First-principles data

CeO$_4$V in I4$_1$/amd, -0.8% biaxial strain in the (100) plane
functional: PBE
net moment: 0.2 μB/atom

ScTaVCo in P4mm, on the lattice of ScTaMnCo
functional: r2SCAN
net moment: 0.7 μB/atom

Pd3Ni3Mn2N2 in P4mm
functional: PBE
net moment: 1.0 μB/atom

Sr3Ru2SnO9 in Cmmm, +1.5% biaxial strain in the (001) plane, other dimensions held
functional: PBEsol
net moment: 0.3 μB/atom